Simulation summary

oxygen vacancy after N addition in the near-interface region of Al2O3 (amorphous) on In2O3(001) (bixbyite), 0.0 Å into the bixbyite In2O3 from interface 1 by r²SCAN (remark: one site in one model; includes a wider rearrangement of the stack; the same calculation in HSE06 missed its lab check) → +3/+2 thermodynamic transition level with respect to the VBM of bixbyite In2O3 0.76 eV, +3/0 thermodynamic transition level with respect to the VBM of bixbyite In2O3 0.71 eV, +2/0 thermodynamic transition level with respect to the VBM of bixbyite In2O3 0.68 eV